{"compound": "Y3GaC", "space_group": "Pm-3m", "method": "r²SCAN", "mean Bader charge on yttrium atoms [e]": 1.60, "mean Bader charge on gallium atoms [e]": -2.39, "mean Bader charge on carbon atoms [e]": -2.40}
{"compound": "Ba-La-Cu compound BaLaCu10", "space_group": "Pmmm", "method": "r²SCAN", "mean Bader charge on barium atoms [e]": 1.16, "mean Bader charge on lanthanum atoms [e]": 1.49, "mean Bader charge on copper atoms [e]": -0.26}
{"compound": "lithium lead indium oxide LiPb2InO6", "space_group": "R3", "method": "r²SCAN", "mean Bader charge on lithium atoms [e]": 0.91, "mean Bader charge on lead atoms [e]": 2.11, "mean Bader charge on indium atoms [e]": 1.94, "mean Bader charge on oxygen atoms [e]": -1.18}
{"compound": "Sc-Rh-Ag-Au compound Sc4RhAgAu2", "space_group": "R-3m", "method": "r²SCAN", "mean Bader charge on scandium atoms [e]": 1.61, "mean Bader charge on rhodium atoms [e]": -1.79, "mean Bader charge on silver atoms [e]": -1.05, "mean Bader charge on gold atoms [e]": -1.80}